Computed values

r2SCAN+rVV10 predicts that a shorted metal-ferroelectric-metal structure of Pca2_1 Hf0.5Zr0.5O2(001) with O-terminated RuO2(100) as top and bottom electrodes (8 cation planes thick, ordered alloy, rutile RuO2 strained to fit the film, abrupt single-domain model, polarization counted from cubic fluorite, polarized from bottom to top, with one O vacancy in the outermost layer at the bottom interface, one per 79 Å², neutral cell) (remark: not checked against measurements; an energy is sensitive to spin; the film became distorted at an interface) has a vacancy formation energy (relative to O2 at 0 K, uncorrected) of 1.82 eV. LDA on r2SCAN+rVV10 geometries predicts that a shorted capacitor of polar (Pca21) Hf0.5Zr0.5O2 (111) between Ru(0001) electrodes (6 cation planes thick, ordered alloy, hcp Ru strained to fit the film, abrupt single-domain model, polarization counted from cubic fluorite, polarized from bottom to top, with one O vacancy just above cation plane 1 from the bottom (by its place in the cubic fluorite), on a site that is fourfold in the bulk, one per 45 Å², neutral cell) (remark: not checked against measurements) has a vacancy formation energy (relative to O2 at 0 K, uncorrected) of 5.00 eV. spin-polarized r2SCAN+rVV10 on geometries relaxed without spin gives a shorted metal-ferroelectric-metal structure of Pca2_1 Hf0.5Zr0.5O2(001) with Ti-terminated TiN(111) as top and bottom electrodes (8 cation planes thick, ordered alloy, rock-salt TiN strained to fit the film, abrupt single-domain model, polarization counted from cubic fluorite, polarized from bottom to top, with one O vacancy between cation planes 4 and 5 from the bottom, on a site that is threefold in the bulk, one per 79 Å², neutral cell) (remark: not checked against measurements; the film became distorted at an interface) a vacancy formation energy (relative to O2 at 0 K, uncorrected) of 6.90 eV. LDA on r2SCAN+rVV10 geometries gives a shorted capacitor of polar (Pca21) Hf0.5Zr0.5O2 (001) between Pt(110) electrodes (8 cation planes thick, ordered alloy, fcc Pt strained to fit the film, abrupt single-domain model, polarization counted from cubic fluorite, polarized from bottom to top, with one O vacancy in the outermost layer at the top interface, one per 79 Å², neutral cell) (remark: not checked against measurements; the electrode is strained by up to 5.7%; an electrode reconstructed; includes a change in the film far from the defect) a vacancy formation energy (relative to O2 at 0 K, uncorrected) of 3.08 eV.